DFT results

## clean Ru(10-10), reaction SiMe3(NMe2) → C5H14NSi* + H* (by C-H scission; SiMe3(NMe2) = (dimethylamino)trimethylsilane), supercell area of 0.92 nm²
rev-vdW-DF2//r2SCAN+rVV10 results
remark: r2SCAN+rVV10 missed its lab check on barriers; its electronic state is in doubt; r2SCAN+rVV10's magnetism here may be an artefact
activation barrier relative to the adsorbed state: 0.35 eV
ΔE‡ relative to the separated reactants: -1.23 eV

## β-Si3N4(0001) facet functionalized with F at 6.0/nm² and NH at 6.0/nm², ligand transfer F* + BCl3 → Cl* + BFCl2, which hands Cl to a top Si atom (originally bonded to 3 N and 1 F), cell area 1.50 nm²
ωB97M-V//r2SCAN+rVV10 results
remark: r2SCAN+rVV10 missed its lab check on barriers
Ea from the adsorbed state: 1.55 eV
saddle-point energy relative to the separated reactants: 1.14 eV
energy barrier of the back reaction from the adsorbed products: 1.45 eV
effective activation energy Ea,eff (largest uphill climb from any state to a later one, desorption included): 1.55 eV

## bare TiN(100), reaction [C6H3N3]H* + RuO4 → [C6H3N3]ORuO2(OH)* at a full inhibitor layer of benzotriazole (bound by benzotriazole → C6H4N3* + ½ H2; 5.0 per nm²), 1.78 nm² cell
rev-vdW-DF2//r2SCAN+rVV10 results
remark: not checked against measurements; from a constrained structure, not a true saddle; the adsorbed precursor is ionized, so this holds only at about one per cell; the true top may be higher
activation barrier relative to the adsorbed state: 0.69 eV

## Si(100) 2×1 with both atoms of every dimer bearing one Br, etch step (*Si)2(*SiBr)SiBr + HBr(g) → (*Si)(*SiBr)SiBr2 + *SiH (HBr breaking the Si-Si back bond), cell area 1.18 nm²
RPBE//r2SCAN+rVV10 results
remark: r2SCAN+rVV10 missed its lab check on barriers; a higher saddle may lie on the way; other bonds change too
Ea from the adsorbed state: 2.77 eV
saddle-point energy relative to the separated reactants: 2.86 eV
overall energy barrier (largest energy rise from any state to any later state): 2.86 eV

## bare Ge(100), with buckled dimers (p(2×2)), reaction Hf(NMe2)4 → Hf(NMe2)3* + NMe2* (dissociative adsorption), surface supercell of 1.28 nm²
r2SCAN+rVV10 results
remark: this method missed its lab check on barriers
Ea from the adsorbed state: 0.45 eV
ΔETS with reactants at infinite separation as reference: -2.50 eV
activation energy of the reverse reaction: 0.14 eV

## hydrogenated amorphous silicon nitride (a-SiN:H, 20 at.% H, Si44N62H26 supercell), reaction Si-H + H2S → Si-SH + H2 of one molecule with one Si-H bond, mean value for 3 representative bonds
PBE0-D3(BJ) on r2SCAN+rVV10 geometries results
remark: barely checked against measurements; the glass is a bond-switching model; probably about 0.2 eV too low, to judge by coupled cluster on molecules; at some sites it includes the molecule's move from another atom, where it may react more easily
ETS − E(lowest state of the molecule beside the bond): 1.42 eV

## Si0.5Ge0.5(100)-(2×1):Cl (1 Cl per dimer atom), reaction Cl* + AsH3 → AsH2* + HCl, supercell area of 1.22 nm²
optB88-vdW//r2SCAN+rVV10 results
remark: r2SCAN+rVV10 missed its lab check on barriers; one random arrangement of the alloy
activation barrier relative to the adsorbed state: 1.06 eV
ΔE‡ relative to the separated reactants: 0.85 eV

## amorphous SiO2 with 4.1 OH per nm², reaction O-SiHMe(OEt)* + H2O → O-SiHMe(OH)* + EtOH (co-reactant's ligand exchange; following O-H* + SiHMe(OEt)2 → O-SiHMe(OEt)* + EtOH; the grafted Si is bonded to one O of the surface), 1.45 nm² cell
ωB97M-V//r2SCAN+rVV10 with a CCSD(T) cluster correction results
remark: r2SCAN+rVV10 missed its lab check on barriers; one patch of a glass that a learned potential made
Ea from the adsorbed state: 1.09 eV
ΔETS with reactants at infinite separation as reference: 0.66 eV
reverse barrier height with respect to the products in their adsorbed state: 0.80 eV

## amorphous Al2O3 with 7.2 OH per nm², reaction O-H* + Ru(tmm)(CO)3 → O-Ru(CO)3(tmm·H)* (Ru(tmm)(CO)3 = tricarbonyl(trimethylenemethane)ruthenium), 1.11 nm² cell
rev-vdW-DF2//r2SCAN+rVV10 results
remark: r2SCAN+rVV10 missed its lab check on barriers; a lower path may exist; one patch of a glass that a learned potential made; the slab has a lower form
activation barrier relative to the adsorbed state: 1.00 eV
ΔE‡ relative to the separated reactants: 0.33 eV

## H-covered GaN(0001) surface, reaction Mg(C5H5)2(g) + H* → MgC5H5* + C5H6(g) (exchange with a surface group; the molecule's C atom bonds to the surface group's H atom, and the rest of the molecule stays on the surface) at a surface Ga atom, 75% H coverage of the top-layer atoms, lateral cell area 1.05 nm²
rev-vdW-DF2//r2SCAN+rVV10 results
remark: not checked against measurements; crowded by its periodic images; other bonds change too
Ea from the adsorbed state: 1.21 eV
ΔETS with reactants at infinite separation as reference: 0.30 eV
reverse barrier (from the adsorbed state): 0.64 eV

## m-ZrO2(-111) fluorinated to 18.0 F per nm², ligand transfer F* + HI → I* + HF, which hands I to a top Zr atom (originally bonded to 5 F and 3 O), cell area 1.33 nm²
ωB97M-V//r2SCAN+rVV10 results
remark: r2SCAN+rVV10 missed its lab check on barriers; a lower path may exist; the starting site has a lower form; the surface is metastable, as it has a lower form
Ea from the adsorbed state: 0.92 eV
saddle-point energy relative to the separated reactants: 0.52 eV
energy barrier of the back reaction from the adsorbed products: 0.30 eV
effective activation energy Ea,eff (largest uphill climb from any state to a later one, desorption included): 1.00 eV

## amorphous HfO2 with 6.7 OH per nm², reaction SiMe2(tBu)(NMe2) → SiMe2(tBu)* + NMe2* (with further changes of bonds; SiMe2(tBu)(NMe2) = (tert-butyl)(dimethylamino)dimethylsilane), 1.19 nm² cell
optB88-vdW//r2SCAN+rVV10 results
remark: r2SCAN+rVV10 missed its lab check on barriers; a lower path may exist; one patch of a glass that a learned potential made
activation barrier relative to the adsorbed state: 2.05 eV
ΔE‡ relative to the separated reactants: 0.78 eV

## bare rutile TiO2(110), etch step Br2(g) → Br (on 1 O) + Br (on 1 Ti) (Br2 breaking its Br-Br bond), 1.15 nm² cell
r2SCAN+rVV10 results
remark: not checked against measurements; sensitive to the slab's thickness
Ea from the adsorbed state: 0.93 eV
saddle-point energy relative to the separated reactants: 0.24 eV
activation energy of the reverse reaction: 0.64 eV
overall energy barrier (largest energy rise from any state to any later state): 0.93 eV

## otherwise H-covered Al0.25Ga0.75N(0001), reaction CH3* + H* → CH4(g) (recombinative desorption) at two neighbouring top atoms (Ga-CH3 and Ga-H), H on three top atoms in four, 1.04 nm² cell
RPBE//r2SCAN+rVV10 results
remark: r2SCAN+rVV10 missed its lab check on barriers; one random arrangement of the alloy
activation energy: 2.33 eV
reverse barrier height with respect to the products in their adsorbed state: 0.66 eV

## bare Si0.5Ge0.5(001)-2×1 surface, epitaxially strained to silicon (−2.0%), reaction C (adatom) + Si (top layer) → C (top layer) + Si (adatom) (an adatom's exchange into the top layer), surface supercell of 2.36 nm²
HSE06-D3(BJ)//r2SCAN+rVV10 results
remark: not checked against measurements; one random arrangement of the alloy
activation energy: 1.01 eV
activation energy of the reverse reaction: 1.39 eV

## clean MgO(100), etch step Br2(g) → Br (on 1 Mg) + Br (on 1 O) (Br2 breaking its Br-Br bond), in-plane cell area of 1.41 nm²
HSE06-D3(BJ)//r2SCAN+rVV10 results
remark: not checked against measurements
Ea (from the adsorbed state): 0.98 eV
saddle-point energy relative to the separated-reactant asymptote: 0.07 eV
overall activation energy (maximum energy increase from any state to any subsequent state): 0.98 eV